methylated amorphous SiO2 (a model of SiOCH), with 2.8 Si-CH3 and 1.4 OH per nm², Si3H8 adsorbed, 1.45 nm² cell
functional: r²SCAN+rVV10
remark: one patch of a glass that a learned potential made; the slab may have a lower form
minimum adsorbate–surface H–H distance: 1.96 Å

bare (0001) face of ruthenium, H2 adsorbed on a full inhibitor layer of 3-hexyne (bound by hexyne → C6H9* + ½ H2; 3.2 per nm²), A = 1.57 nm² per cell
functional: r²SCAN+rVV10
minimum adsorbate–surface H–H distance: 2.63 Å
Q_Bader(adsorbate): 0.00 e

AlN(0001) with 75% of the surface Al atoms bearing NH2 and 25% bearing NH3, (benzene)(1,3-cyclohexadiene)ruthenium adsorbed, A = 1.00 nm² per cell
functional: r²SCAN+rVV10
remark: the polar slab has an unscreened field
minimum adsorbate–surface H–H distance: 2.10 Å
Q_Bader(adsorbate): -0.01 e

amorphous MoO3 with 4.1 OH per nm² (a model of molybdenum's native oxide), carrying the product of Mo(CO)6 → Mo(CO)5* + CO, H2 adsorbed, A = 1.46 nm² per cell
functional: r²SCAN+rVV10
remark: one patch of a glass that a learned potential made; the precursor's own reaction is doubtful
minimum adsorbate–surface H–H distance: 2.11 Å
Q_Bader(adsorbate): 0.01 e

bare (110) face of tungsten, H2 adsorbed on a full inhibitor layer of butanal (bound by butanal → C4H7O* + ½ H2; 4.0 per nm²), A = 1.48 nm² per cell
functional: r²SCAN+rVV10
minimum adsorbate–surface H–H distance: 2.40 Å
Q_Bader(adsorbate): 0.00 e

a-Si3N4 slab terminated by NH2 (4.3 nm⁻²) and NH (4.3 nm⁻²), bis(tert-butylimido)bis(dimethylamido)molybdenum adsorbed on a full inhibitor layer of butanal (bound by butanal → C4H8O*; 0.9 per nm²), A = 1.16 nm² per cell
functional: r²SCAN+rVV10
remark: crowded by its periodic images; one patch of a glass that a learned potential made; the slab has a lower form
minimum adsorbate–surface H–H distance: 2.05 Å
Δz of the precursor's Mo from the undisturbed layer's top heavy atom, positive above it: -0.9 Å
Q_Bader(adsorbate): 0.00 e

amorphous HfO2 with 6.7 OH/nm², tetrakis(dimethylamido)hafnium adsorbed on a full inhibitor layer of trichloro(propyl)silane (bound by Si(nPr)Cl3 + H* → SiC3H7Cl2* + HCl; 2.5 per nm²), less one molecule per cell,, A = 1.19 nm² per cell
functional: r²SCAN+rVV10
remark: one patch of a glass that a learned potential made
minimum adsorbate–surface H–H distance: 1.98 Å
Δz of the precursor's Hf from the undisturbed layer's top heavy atom, positive above it: -0.1 Å
Q_Bader(adsorbate): 0.01 e

native copper oxide modeled as Cu2O(100) with 5.6 bridging OH nm⁻², H2 adsorbed on a full inhibitor layer of ethanol (bound by EtOH + OH* → C2H5O* + H2O; 5.6 per nm²), A = 1.43 nm² per cell
functional: r²SCAN+rVV10
minimum adsorbate–surface H–H distance: 2.73 Å
Q_Bader(adsorbate): 0.00 e